MgBaAs (I4/mmm, #139)
functional: SCAN
average DOS within approximately ±0.2 eV of the Fermi level: 0.537 states/eV per atom

LaFe2Pb2 (I4/mmm)
functional: MS2
average DOS within approximately ±0.2 eV of the Fermi level: 0.615 states/eV per atom
spin polarization near E_F: -29.21 %
largest local spin magnetic moment μ_spin: 2.783 Bohr magnetons

FeCdOS (R3m, #160), -1.5% uniaxial strain parallel to [0001]
functional: DFT-PBEsol
atomic volume: 13.9 Å³ per atom

AlSc6LaN8 (Pmm2, #25)
functional: MACE-MPA-0 (machine-learned potential)
ΔH_f: -1.64 eV/atom